## orthorhombic BaBr2
r²SCAN+rVV10 results
electrons per atom (filled shells, Ba 5p): 6.0
band centre from the valence band top (filled shells, Ba 5p): -11.18 eV
electrons per atom (filled shells, Br 4p): 5.8
band centre from the valence band top (filled shells, Br 4p): -1.13 eV

## sodium aluminum fluoride Na2AlF5 (Cmcm, No. 63)
r2SCAN meta-GGA results
electrons per atom (filled shells, Al 3p): 0.5
band centre from the valence band top (filled shells, Al 3p): -2.83 eV
electrons per atom (filled shells, F 2p): 5.7
band centre from the valence band top (filled shells, F 2p): -1.44 eV

## AgCu2Cl6 (P-1)
r²SCAN+rVV10 results
electron mass (at 22° from [1−1−1]): 0.63 m_e
electron mass (at 15° from [101]): 2.0 m_e
electron mass (at 11° from [11−1]): 9.7 m_e

## NiSeCl (Pmmn, No. 59)
r²SCAN+rVV10 results
states at the Fermi level: 0.32 per eV per atom